DFT results

1. trigonal ordered Ga<sub>0.5</sub>In<sub>0.25</sub>Al<sub>0.25</sub>Sb (space group No. 156): MACE-MPA-0 (machine-learned potential) volume 31.3 Å3/atom
2. CrTeMoO9 (space group Amm2): MACE-MPA-0 (machine-learned potential) volume 13.8 Å3/atom